2-atom Ir cluster on TiN(111), with a full layer of O in the places of the next N, and H on one O in three, most stable 3D or vertical isomer
functional: r2SCAN+rVV10
remark: an idealized termination
minimum Ir-Ir interatomic distance in the cluster: 2.24 Å
distance to the nearest surface O atom: 2.06 Å
total Bader charge of the cluster: 0.02 e
Hirshfeld net spin population N↑ − N↓ of the cluster: 3.8 μB
metal–support adhesion energy of the whole cluster, with the free cluster held in its adsorbed shape (positive if bound): 1.92 eV

a 2-atom Ir cluster on α-cristobalite SiO2(101) with 4.9 F per nm², lowest flat-lying form
functional: r2SCAN+rVV10
minimum Ir-Ir interatomic distance in the cluster: 2.25 Å
distance to the nearest surface F atom: 2.10 Å
total Bader charge of the cluster: 0.06 e
Hirshfeld net spin population N↑ − N↓ of the cluster: 3.9 μB
metal–support adhesion energy of the whole cluster, with the free cluster held in its adsorbed shape (positive if bound): 1.03 eV

Ir_2 supported on hydroxylated α-Al2O3 (0001) with 15.3 bridging OH/nm², most stable 3D or vertical isomer
functional: r2SCAN+rVV10
minimum Ir-Ir interatomic distance in the cluster: 2.23 Å
distance to the nearest surface O atom: 2.12 Å
total Bader charge of the cluster: -0.08 e
Hirshfeld net spin population N↑ − N↓ of the cluster: 3.9 μB
metal–support adhesion energy of the whole cluster, with the free cluster held in its adsorbed shape (positive if bound): 1.99 eV

cluster of 3 Ir atoms on the 2×1-reconstructed Si(100) surface with one F adsorbed on each dimer atom, lowest energy found, reactions with the surface allowed
functional: r2SCAN+rVV10
remark: may include a change of the surface itself; an atom lies within the surface; it reacts with the surface, and a lower structure may well be missing
minimum Ir-Ir interatomic distance in the cluster: 2.90 Å
distance to the nearest surface Si atom: 2.25 Å
total Bader charge of the cluster: -5.11 e
Hirshfeld net spin population N↑ − N↓ of the cluster: 0.0 μB
metal–support adhesion energy of the whole cluster, with the free cluster held in its adsorbed shape (positive if bound): 17.35 eV